Simulation summary

1. attack of HF(aq) that breaks the Si–N bond of Si(NH2)F2-N(SiH3)2 (a cluster representing silicon nitride), plus 3 explicit H2O, etchant conc. 1 M, proceeding associatively: r2SCAN-D4/SMD//B3LYP-D4 (remark: this method missed its lab check; the change with temperature is unreliable; ωB97M-V's Si-N barriers are far below those from measured etch rates) log10 of the reaction rate per bond in 1/s from the Eyring equation at 80 °C with 1 M etchant 6.7
2. amorphous SiO2 film surface with an areal OH density of 4.1/nm², reaction O-H* + SiMe2(NMe2)2 → O-SiMe2(NMe2)* + HNMe2 (SiMe2(NMe2)2 = bis(dimethylamino)dimethylsilane), slab cell with a surface area of 1.45 nm²: optB88-vdW//r2SCAN+rVV10 (remark: not checked against measurements; one patch of a glass that a learned potential made; the slab has a lower form) ΔE_rxn (separated reactants → adsorbed products) -1.88 eV, energy of the separated products relative to the separated reactants -1.33 eV, energy of desorption of the volatile product 0.54 eV